Calculated properties

## 2×2 Al-adatom reconstruction of clean AlN(0001), reaction Si2H6(g) → SiH3* + SiH3* (dissociative adsorption; SiH3 goes to the Al adatom and SiH3 to the Al rest atom) at an adatom and the nearest rest atom (bare Al and bare Al), 1.00 nm² cell
HSE06-D3(BJ)//r2SCAN+rVV10 results
remark: r2SCAN+rVV10 missed its lab check on barriers; one fragment hasn't reached its own site; the saddle may be that of another motion
activation barrier (from the adsorbed state): 0.23 eV
transition-state energy (relative to the separated reactants): -0.98 eV

## half-monolayer O on Mo(110), (2×1) structure with O in threefold-coordinated hollow sites, one impact of a neutral 25 eV Kr atom, incident along the normal, on a line that passes 0.97 Å from Mo 0.1 Å below the top and 1.70 Å from Mo at the top, slab at 0 K
PBEsol molecular dynamics results
remark: not checked against measurements; one trajectory, not a mean
greatest depth of the Kr (below the host's highest atom, negative above it): -0.92 Å
greatest recoil energy of any of the slab's atoms: 9.85 eV

## the reaction Rh(C2H4)2(Cp)* + O* → Rh(cyclo[CCHCHCHCH])(C2H4)2* + OH* on Rh(211) precovered with 7.9 O per nm², 1.78 nm² cell
rev-vdW-DF2 results
remark: this method missed its lab check on clean surfaces' barriers; the layer rearranges into a higher form than its reference, and a lower one may exist; an adsorbate's ring lies on the surface, and has nearly left its metal; an adsorbed state may be short-lived
activation barrier from the separately adsorbed reactants: 1.24 eV

## substitutional V on the Ni site in amorphous Ni₅₀Ta₅₀, mean over sites
r2SCAN meta-GGA results
remark: a learned potential made the glass
Bader charge of V: 0.56 e
Bader volume of V: 11.2 Å³
magnetic moment of V: 0.6 μB
distance from V to its nearest atom: 2.33 Å